Simulation summary

[WC] Fe2CoNi3(010) (Cmmm), film 15.7 angstroms in thickness (remark: doubtful: it includes the strain energy of another functional's geometry): surface energy = 3.0 J/m²
[HISS] Sr2SiO4 (P21/m): calculated band gap = 7.1 eV
[PBEsol] SrCaHgAs2(110) (Cmc21), film 12.7 angstroms in thickness: electron affinity = 2.6 eV
[PET-OMAD-S (machine-learned potential)] Sr2Au4Zn3Ga (P-4m2), neutral Zn vacancy (4-fold site), 30-atom cell, from the pure elements: defect formation energy = 0.7 eV
[MACE-MPA-0 (machine-learned potential)] VNiGa2 (P4/mmm): shear modulus (Hill average) = 51.96 GPa, Young's modulus (Hill average) = 137.5 GPa, elastic constant C11 = 223.2 GPa, elastic constant C12 = 71.00 GPa, elastic constant C13 = 108.1 GPa, elastic constant C33 = 152.2 GPa
[r2SCAN] Al5P3As2(010) (Cm), film 5.9 angstroms in thickness: ionization potential = 5.7 eV
[HSE06] AgSn2Bi(001) (Cmcm), film 8.5 angstroms in thickness: calculated band gap = 0.0 eV
[r2SCAN] Nb3CrFe8 (Cm), Ru_Fe (site 1 of 4), on 1 of 24 sublattice sites (remark: doubtful: the cells may be in different spin or electronic states, so their differences needn't come from the stated change): density of states within about 0.4 eV of the Fermi level = 0.961 states/eV per atom, spin polarisation near the Fermi level = 3.34 %, net spin moment of the cell = 5.093 μB, largest spin moment on one atom = 3.356 μB